Simulation summary

According to ωB97X-D3(BJ), gaseous IrF(CO)⁺ (doublet, cation of: carbonylfluoroiridium) has an internuclear separation R(Ir–F) of 1.807 Å, an internuclear separation R(Ir–C) of 1.857 Å and a ∠C–Ir–F of 96 deg.